DFT results

crystal  space group  system  method  result
ordered SbP1.5As0.5Al  Amm2  -  revPBE  DOS within ~0.2 eV of EF 0.372 states/eV per atom
SrAg2ZrSn2  R3m  (0001) in-plane biaxial strain of +0.8%  AM05  DOS within ~0.2 eV of EF 0.192 states/eV per atom; strain-induced change in total energy 1.285 meV/atom; average in-plane stress (tensile positive) 0.983 GPa